First-principles data

LAK on r2SCAN geometries predicts that an O atom (bonded to 2 In and 1 Ga; to 2 In, 1 Ga and 1 Zn without the defect; 3.73 Å from the defect) at interstitial H (charge -1; as H on metal; nearest metals Zn at 1.8 Å, In at 1.8 Å, Zn at 3.0 Å, Ga at 3.0 Å and In at 3.0 Å) in amorphous mixed oxide of indium, gallium and zinc in the atomic proportions 2:1:2 (remark: such values missed their lab check; a learned potential made the glass; usually not the lowest form at this charge; includes a lasting rearrangement of the glass) has an oxygen-17 quadrupolar coupling C_Q of -3.80 MHz.

r2SCAN+rVV10 predicts that wurtzite ZnO with Na on 16.7% of the cation sites and Ga on 16.7% of the cation sites (stress-free, one quasi-random Zn32Na8Ga8O48 cell, single domain) (remark: this method missed its lab check) has a piezoelectric charge constant d33 of 15.3 pm/V, a piezoelectric charge constant d31 of -7.2 pm/V, a piezoelectric charge constant d15 of -13.7 pm/V and a thin-film piezoelectric coefficient d33,f along c, substrate-clamped of 7.34 pm/V.

rev-vdW-DF2//r2SCAN+rVV10 gives the etch step (*O)SiF3 + HF(g) + H2O(g) → *OH + H2O(g) + SiF4(g) (HF breaking the last Si-O back bond, with H2O as the proton's relay; once the site has reacted with 2 HF) on a-SiO2 with a free-OH surface coverage of 1.4 groups/nm² (Si site, reactant r(Si-F) = 1.56, 1.57, 1.58 Å and r(Si-O) = 1.59 Å, rupture of the 1.59 Å bond, A_cell = 1.45 nm²) (remark: r2SCAN+rVV10 missed its lab check on barriers; a higher saddle may lie on the way; a lower adsorbed state, with the proton already passed, may exist; one patch of a glass that a learned potential made; one site of one small amorphous model; the saddle covers only a later part of the step; the surface is metastable, as it has a lower form) an activation energy from the adsorbed state of 0.93 eV and a max(E_later − E_earlier) over all pairs of states on the reaction pathway, desorption included of 1.47 eV.

PBEsol ΔSCF on r2SCAN+rVV10 geometries gives a C atom (in C2H6In; bonded to 3 H and In; one of 2 alike) of the adsorbed product of the step Si-H* + InMe3 → Si-InMe2* + CH4 on 2×1-reconstructed Si(100) slab with both atoms of every dimer singly H-terminated (coverage 0.85 × 10¹⁴ cm⁻²) (remark: not checked against measurements; the product may have lower forms) a C 1s binding energy shift with respect to C bound to 3 H and one In in gaseous trimethylindium of -0.98 eV.

HSE06 on r2SCAN geometries gives a Ga atom (bonded to 4 O; 3.19 Å from the defect) at an O vacancy (charge 0; the missing O was bonded to 1 In, 1 Ga and 1 Zn; nearest metals Ga at 1.8 Å, In at 2.1 Å, Zn at 2.4 Å, Ga at 2.8 Å and Ga at 3.2 Å) in amorphous form of InGaZnO4 (remark: such values missed their lab check; a learned potential made the glass; it may ionize in a larger cell) a ⁷¹Ga quadrupole coupling constant (C_Q) of -19.5 MHz.

DD-RSH-CAM predicts that Zn on Zr's site in ZrSiO4 [I41/amd] has a (0/−2) defect level above the top of the valence band of 2.25 eV and a (0/−2) defect level below the bottom of the conduction band of 5.73 eV.

ωB97M-V//ωB97X-D3(BJ) gives gaseous ScCl2(C2H4) (name: dichloro(ethylene)scandium) (remark: not checked against measurements) an EA_ad of 1.98 eV.

PBEsol on rescaled r2SCAN geometries gives a free-standing 0.64 nm thick (001) film of orthorhombic titanium disilicide [Fddd] (a < b < c setting, 3 atomic planes, 300 K, I ∥ [100]) (remark: not checked against measurements) a ballistic conductance normalised to width of 5.11 G₀/nm, a ballistic Landauer conductance per cross-sectional area G/A of 0.622 ×10¹⁵ S/m², a bulk-normalized ballistic conductance per area of 0.925 and a relative conductivity σ/σ_bulk (constant-τ approximation, same τ for both) of 0.483.

ωB97X-D3(BJ) predicts that the gas-phase oxidative addition RhCp(CO) + HI → RhHCpI(CO) has a q_Hirshfeld(Rh) in the product of 0.28 e.

ωB97M-V//ωB97X-D3(BJ) gives the gas-phase dissociative ionization e⁻ + CoCp(NH3) → CoCp + NH3⁺ + 2 e⁻ (remark: not checked against measurements) a thermochemical threshold E_th(0 K) of 11.41 eV.

r2SCAN ΔSCF on r2SCAN+rVV10 geometries gives a Si atom (bonded to N and 3 C; one of 2 alike) of intact adsorbed SiMe3(NHSiMe3) on uncovered, distorted (100) face of TaN in its cubic phase (coverage 0.65 × 10¹⁴ cm⁻²) (remark: its lab check passed, but had no case like this; the thin slab distorts; the surface is metastable, as it has a lower form; the slab is probably too thin, so it may be 0.4 eV off; at best metastable, as a reacted form is lower; the hole is probably overscreened in this small cell) a BE(Si 2p3/2) relative to the Fermi edge with single-line experimental calibration of 102.52 eV.

r2SCAN+rVV10//rev-vdW-DF2 predicts that the reaction Al(hfac)(CH3)2* → Al(CH3)2* + hfac* on Al-terminated θ-CuAl2(001) (hfac: hexafluoroacetylacetonate) (remark: the same calculation in rev-vdW-DF2 missed its lab check) has an energy barrier for the surface reaction from the adsorbed initial state of 0.64 eV and an apparent activation energy relative to the gas-phase reactant of -1.98 eV.

PBEsol on HSE06 geometries predicts that a Mn_Si center in beta-silicon nitride [P6_3/m] (charge -1, spin 2, about Cs symmetry, nucleus: Si with 4 N at 1.69 to 1.75 Å, 3.1 Å from the atom with the most spin, mean of 2 alike) has a local spin population from Voronoi analysis of 0.016 electrons.

LAK on r2SCAN geometries predicts that a Ga atom (bonded to 4 O; 3.25 Å from the defect) (the lower in coupling of 2 such) at interstitial H (charge -1; as a hydroxyl; nearest metals Zn at 2.2 Å, In at 2.5 Å, In at 2.7 Å, Ga at 3.3 Å and Ga at 3.3 Å) in amorphous mixed oxide of indium, gallium and zinc in the atomic proportions 3:1:2 (remark: such values missed their lab check; a learned potential made the glass; the structure isn't a minimum in HSE06; it may ionize in a larger cell; metals trap two of the electrons, and in HSE06 such forms are almost never as stable as charge +1; includes a lasting rearrangement of the glass) has a ⁷¹Ga quadrupole coupling constant (C_Q) of -16.0 MHz.

r2SCAN meta-GGA gives a Zn atom (neighbours O at 1.98, 1.98 and 1.99 Å; nearest metal Ga at 2.90 Å; 1.92 Å from the defect) at an O vacancy holding one H (charge 0; as H on metal; the missing O was bonded to 1 Ga and 2 Zn; nearest metals Ga at 1.8 Å, Zn at 1.9 Å, Zn at 2.1 Å, Zn at 3.2 Å and Zn at 3.2 Å) in amorphous mixed oxide of indium, gallium and zinc in the atomic proportions 1:1:4 (remark: a learned potential made the glass; this form is never the stable one in HSE06) a s-orbital spin population in the atom's PAW sphere of 0.024 electrons, a p contribution to the atom's net spin in its projector augmented-wave (PAW) sphere of 0.028 electrons and a d-orbital spin population in the atom's PAW sphere of 0.013 electrons.

r2SCAN+rVV10 predicts that the reaction SiH3CH3(g) → SiH2CH3* + H* (dissociative adsorption) at the two atoms of one dimer (bare Ge and bare Ge) on Ge(001)-(2×1):H surface, apart from the reacting sites (2.56 nm² slab cell) (remark: not checked against measurements) has a ΔE_ads before reaction (negative if bound) of -0.49 eV and an energy of reaction, from isolated reactants to product of -1.75 eV.

RPBE//r2SCAN+rVV10 predicts that the reaction H2O(g) → O(surface) + H2(g) on Cl-passivated Si0.5Ge0.5(100)-2×1 (1 Cl/dimer atom) at an added O coverage of 1.6 atoms nm⁻² (lateral cell area of 1.23 nm²) (remark: r2SCAN+rVV10 missed its lab check on metals; a rebuilt layer, which a real surface needn't reach; one random arrangement of the alloy) has a coverage-averaged reaction energy, 0 → this coverage of -0.63 eV.

ωB97M-V//ωB97X-D3(BJ) predicts that gaseous AsCl(SMe) (name: chloro(methanethiolato)arsenic) (remark: not checked against measurements) has an EA_ad of 1.83 eV.

rev-vdW-DF2 gives the reaction Ni(CH2CHCH2)(Cp)* + H* → Ni(Cp)* + CH3CHCH2* on Ni-terminated δ-Ni2Si(100) (axes b < a < c) (remark: this method puts whole depositions too far uphill) a reaction energy with each species adsorbed separately of -0.62 eV.

PBE0-D3(BJ)//ωB97X-D3(BJ) predicts that dissociative electron attachment to gas-phase Sb(CF3)2 producing Sb(CF3)⁻ and CF3 (remark: not checked against measurements) has a thermochemical threshold E_th(0 K) of 0.30 eV.

r2SCAN+rVV10 predicts that 1,2,4-triazole adsorbed on bare Ru(0001) (associative (non-dissociative) adsorption at 0.99 nm⁻²) has a shortest interfacial C-Ru bond, adsorbate C to substrate Ru of 2.27 Å, a shortest interfacial N-Ru bond, adsorbate N to substrate Ru of 2.12 Å, a largest change in C–N bond distance upon adsorption of 0.104 Å, a largest change in nitrogen-nitrogen bond length on adsorption of 0.104 Å and a largest change in N–H bond distance upon adsorption of 0.011 Å.

B3LYP-D4/C-PCM predicts that the aqueous cleavage of the Si-C bond of Si(OH)3-CH2NH2 (a cluster model of a low-k film, as made or after a plasma) by acid hydrolysis with H3O⁺ (3 further explicit waters, etchant at 1 mol/L, associative path) (remark: this method missed its lab check) has a free energy rise between the two structures that determine the ωB97M-V barrier (25 °C) of 176.6 kJ mol⁻¹.

rev-vdW-DF2//r2SCAN+rVV10 gives the reaction Zr* + THF(g) → Zr(THF)* at a top Zr atom (originally bonded to already come out onto the surface, 6.4 Å from its site, and has 6 F) on fluorinated (-111)-oriented slab of monoclinic ZrO2 with 18.0 × 10¹⁴ fluorine atoms per cm² (reconstructed surface, 1.33 nm² cell) (remark: not checked against measurements; includes a rearrangement of the surface; the surface has many rebuilt forms, and lower ones may exist; the surface is metastable, as it has a lower form) a reaction energy ΔE for taking up the ligand of -1.36 eV.

PBE0-D3(BJ) predicts that the gas-phase reaction SnCl3(NiPr2) → SnCl3 + NiPr2 (remark: not checked against measurements) has a bond dissociation energy at 298 K (as an enthalpy) of 230.7 kJ mol⁻¹ and a ΔS of reaction at T = 298 K and p = 1 bar of 195 J/(mol K).